Computed values

According to r2SCAN+rVV10, a vacuum-separated Hf₀.₅Zr₀.₅O₂ (1̄11) slab containing 6 cation layers and constructed from the monoclinic structure (space group P21/c) (Hf and Zr in alternate planes, with 2 H2O taken up on each face, doped with 1 Sr for Hf and 1 O vacancy per 44 Å² cell, dopants in the middle layers) (remark: not checked against measurements) has an E_sol (from rock-salt SrO, releasing m-HfO₂) of 1.658 eV per Sr.